Crystal & Symmetry & System & experimental value & Theory & Result \\
\hline
copper(I) chromite & C2/m & Mn_Cr, substituted fraction x = 1/8 & - & PBEsol & unit cell dimension a 4.936 Å; cell parameter along the b axis 2.978 Å; c lattice constant 5.964 Å; mean distance between the dopant and its 6 nearest neighbours 2.007 Å; ΔV_atom/V_atom 0.625 % \\
diamond cubic elemental silicon & - & - & a = 5.43 Å (298 K), density = 2.33 g/cm³ (bulk) & PBE & unit cell dimension a 5.468 Å; mass per unit volume 2.282 g/cc; mean distance to the closest neighbouring atom 2.368 Å; minimum interatomic distance excluding H atoms 2.368 Å \\
ThPd & Pnma & Pt_Pd, substituted fraction x = 1/16 & - & r2SCAN & unit cell dimension a 7.321 Å; cell parameter along the b axis 4.568 Å; c lattice constant 5.845 Å; mean distance between the dopant and its 9 nearest neighbours 3.052 Å; ΔV_atom/V_atom 0.037 % \\
Y3C2Br & P-3m1 & - & - & LDA & unit cell dimension a 3.607 Å; c lattice constant 9.763 Å; mass per unit volume 5.594 g/cc; mean distance to the closest neighbouring atom 2.513 Å; minimum distance between any two atoms 2.359 Å \\
TlBS3 & P21/c & Si substituting for Tl, 25% Si & - & r2SCAN & unit cell dimension a 6.871 Å; cell parameter along the b axis 12.32 Å; c lattice constant 5.930 Å; mean distance between the dopant and its 12 nearest neighbours 3.172 Å; ΔV_atom/V_atom 1.517 % \\
HfZr3O8 & Pmm2 & P substituting for O (site 6 of 6), 1 in 16 & - & PBE & unit cell dimension a 3.689 Å; cell parameter along the b axis 7.508 Å; c lattice constant 5.374 Å; mean distance between the dopant and its 2 nearest neighbours 2.442 Å; ΔV_atom/V_atom 7.939 % \\
ZnHfO3 & R3c & - & - & PBE & unit cell dimension a 5.329 Å; c lattice constant 14.46 Å \\
ferrous aluminate & I41/amd & Ag_Fe, substituted fraction x = 1/4 & - & PBEsol & unit cell dimension a 5.780 Å; c lattice constant 8.223 Å; mean distance between the dopant and its 4 nearest neighbours 2.124 Å; ΔV_atom/V_atom 2.317 % \\
ZrWCO & R3m & Ti substituting for Zr, 1 in 7 & - & PBEsol & unit cell dimension a 3.126 Å; c lattice constant 16.16 Å; mean distance between the dopant and its 6 nearest neighbours 2.125 Å; ΔV_atom/V_atom -2.118 % \\
HfSnS2Se2 & P2/m & - & - & r2SCAN+D3(BJ) & unit cell dimension a 6.099 Å; cell parameter along the b axis 3.698 Å; c lattice constant 6.530 Å; mass per unit volume 5.863 g/cc; mean distance to the closest neighbouring atom 2.599 Å; lattice parameter β (conventional cell) 93.09 ° \\
ordered GaP0.4As0.6 & Imm2 & - & - & PBEsol & unit cell dimension a 3.942 Å; cell parameter along the b axis 19.69 Å; c lattice constant 5.566 Å; mass per unit volume 4.883 g/cc; mean distance to the closest neighbouring atom 2.386 Å; minimum distance between any two atoms 2.356 Å \\
InVO3 & R32 & F_O (2-fold site), 16.7% F-doped & - & PBE & unit cell dimension a 5.452 Å; c lattice constant 14.16 Å; mean distance between the dopant and its 2 nearest neighbours 2.157 Å; ΔV_atom/V_atom 4.934 % \\